Calculations on the initial uptake of tetrakis(dimethylamido)hafnium after the inhibitor (dimethylamino)trimethylsilane (100 Pa; a full layer wherever it stays) on bare W(110) versus amorphous Si3N4 with 4.3 NH2 and 4.3 NH per nm² (precursor supplied at 10 Pa) with transition-state theory on r2SCAN+rVV10 (no better than guessing on published processes) (remark: this method missed its lab check on sticking probabilities; first steps on ideal surfaces, not a film's selectivity; one patch of a glass that a learned potential made; the slab has a lower form; this approach missed its lab check on selectivity; uptake on W(110) may be too high) yield a log10 of the uptake rate on W(110) over that on Si3N4 (150 °C) of -10.8, a log10 of the uptake rate on W(110) over that on Si3N4 (250 °C) of -9.1 and a log10 of the uptake rate on W(110) over that on Si3N4 (350 °C) of -7.7.